Computed values

According to PBE+D3(BJ), a neutral Ti vacancy in TiPBr (space group P3m1) (27-atom cell) has an average nearest-neighbor outward relaxation at the defect site of 0.343 angstrom and a maximum atomic displacement in the host lattice of 1.197 angstrom.
At the PBE+D3(BJ) level, a neutral Te-on-Se antisite (site 2 of 7) in W4Se7Te (space group P3m1) (36-atom cell) shows an average nearest-neighbor outward relaxation at the defect site of 0.065 angstrom and a maximum atomic displacement in the host lattice of 0.076 angstrom.
At the r2SCAN level, a neutral Mg-on-Zn antisite (site 1 of 6) in MgZn3O4 (space group P3m1) (48-atom cell) shows an average nearest-neighbor outward relaxation at the defect site of -0.015 angstrom and a maximum atomic displacement in the host lattice of 0.019 angstrom.
According to PBEsol, a neutral missing Ti atom in C49 TiSi2 (space group Cmcm, orthorhombic) (30-atom simulation cell) has an average nearest-neighbor outward relaxation at the defect site of -0.093 angstrom and a maximum atomic displacement in the host lattice of 0.172 angstrom.
According to PBEsol, a neutral missing Ir atom in B2 IrAl (32-atom simulation cell) has an average nearest-neighbor outward relaxation at the defect site of -0.122 angstrom and a maximum atomic displacement in the host lattice of 0.122 angstrom.
According to PBE, a neutral missing O atom (5-fold site) in LTO La2CuO4 (28-atom simulation cell) has an average nearest-neighbor outward relaxation at the defect site of 0.083 angstrom and a maximum atomic displacement in the host lattice of 1.169 angstrom.
At the PBE level, a neutral Sn-on-Si antisite (next to 1 Ge and 3 Sn) in Sn3Ge3Si2 (space group P3m1, trigonal) (32-atom simulation cell) shows an average nearest-neighbor outward relaxation at the defect site of 0.148 angstrom and a maximum atomic displacement in the host lattice of 0.155 angstrom.
According to PBEsol, a neutral missing Si atom (site 4 of 5) in GeSi5C5Sn (space group Cm, monoclinic) (36-atom simulation cell) has an average nearest-neighbor outward relaxation at the defect site of 0.027 angstrom and a maximum atomic displacement in the host lattice of 1.817 angstrom.
According to PBE, a neutral Al-on-Ga antisite in GaAlNAs (space group R3m) (28-atom cell) has an average nearest-neighbor outward relaxation at the defect site of -0.030 angstrom and a maximum atomic displacement in the host lattice of 0.045 angstrom.
According to PBE+D3(BJ), a neutral missing W atom (site 3 of 3) in W3MoSSe7 (space group P3m1, trigonal) (36-atom simulation cell) has an average nearest-neighbor outward relaxation at the defect site of 0.007 angstrom and a maximum atomic displacement in the host lattice of 0.130 angstrom.
At the PBE level, a neutral missing Al atom (site 3 of 5) in Ga3Al5P4Sb4 (space group R3m, rhombohedral) (48-atom simulation cell) shows an average nearest-neighbor outward relaxation at the defect site of -0.494 angstrom and a maximum atomic displacement in the host lattice of 2.077 angstrom.
According to PBE, a neutral missing C atom (4-fold site) in SbVC2 (space group R3m, rhombohedral) (28-atom simulation cell) has an average nearest-neighbor outward relaxation at the defect site of -0.352 angstrom and a maximum atomic displacement in the host lattice of 0.605 angstrom.
At the PBE level, a neutral Ga-on-P antisite (next to 3 Ga and 1 In) in InGaP2 (space group Pmn21, orthorhombic) (32-atom supercell at -2.25% (001) epitaxial strain) shows an average nearest-neighbor outward relaxation at the defect site of 0.054 angstrom and a maximum atomic displacement in the host lattice of 0.232 angstrom.
According to PBEsol, a neutral missing F atom in PbFCl-type BaFBr (24-atom simulation cell) has an average nearest-neighbor outward relaxation at the defect site of 0.038 angstrom and a maximum atomic displacement in the host lattice of 0.039 angstrom.
At the PBE level, a neutral missing Si atom (site 1 of 2) in Ge3Si3N8 (space group C2, monoclinic) (28-atom simulation cell) shows an average nearest-neighbor outward relaxation at the defect site of 0.165 angstrom and a maximum atomic displacement in the host lattice of 0.218 angstrom.
According to PBE, a neutral missing Sr atom in tetragonal SrTiO3 (30-atom simulation cell) has an average nearest-neighbor outward relaxation at the defect site of 0.045 angstrom and a maximum atomic displacement in the host lattice of 0.228 angstrom.
According to PBE, a neutral missing Re atom in Li2IrReO6 (space group R-3, rhombohedral) (40-atom simulation cell) has an average nearest-neighbor outward relaxation at the defect site of 0.184 angstrom and a maximum atomic displacement in the host lattice of 0.846 angstrom.
According to PBE, a neutral Cu-on-Al antisite in θ-Al2Cu (space group I4/mcm, tetragonal) (24-atom simulation cell) has an average nearest-neighbor outward relaxation at the defect site of -0.025 angstrom and a maximum atomic displacement in the host lattice of 0.117 angstrom.
According to PBEsol, a neutral Sc vacancy in ScIn2AlN4 (space group C2/m) (32-atom cell) has an average nearest-neighbor outward relaxation at the defect site of 0.145 angstrom and a maximum atomic displacement in the host lattice of 0.165 angstrom.
According to PBE, a neutral Se vacancy (site 2 of 3) in Pd2TeSe3 (space group P21) (24-atom cell) has an average nearest-neighbor outward relaxation at the defect site of -0.096 angstrom and a maximum atomic displacement in the host lattice of 0.670 angstrom.
At the PBEsol level, a neutral Zn-on-Te antisite in Zn2SeTe (space group P3m1, trigonal) (36-atom simulation cell) shows an average nearest-neighbor outward relaxation at the defect site of -0.143 angstrom and a maximum atomic displacement in the host lattice of 0.724 angstrom.
According to PBE, a neutral missing Cd atom in BaCd2Sb2 (space group P-3m1, trigonal) (30-atom simulation cell) has an average nearest-neighbor outward relaxation at the defect site of -0.039 angstrom and a maximum atomic displacement in the host lattice of 0.109 angstrom.
At the r2SCAN level, a neutral Hg-on-Mg antisite (5-fold site) in Mg5Hg3 (space group P63/mcm, hexagonal) (32-atom simulation cell) shows an average nearest-neighbor outward relaxation at the defect site of -0.048 angstrom and a maximum atomic displacement in the host lattice of 0.141 angstrom.
At the PBE+D3(BJ) level, a neutral missing Mo atom (next to 6 Se) in W2Mo2Se7Te (space group P3m1, trigonal) (36-atom simulation cell) shows an average nearest-neighbor outward relaxation at the defect site of -0.018 angstrom and a maximum atomic displacement in the host lattice of 0.051 angstrom.